the reaction Ru(CH3)Cp(CO)2(g) + 6 HCOOH(g) → Ru(s) + 14 CO(g) + 10 H2(g) by ωB97M(2) with measured sublimation enthalpies (remark: the same calculation in ωB97M-V missed its lab check) -> ΔH_rxn(298 K) 10.12 eV
reaction MoO2F2(g) + 2 H2(g) + 2/3 NH3(g) → Mo(s) + 1/3 N2(g) + 2 H2O(g) + 2 HF(g) by ωB97M(2) with measured sublimation enthalpies (remark: the same calculation in ωB97M-V missed its lab check) -> ΔH_rxn(298 K) 0.02 eV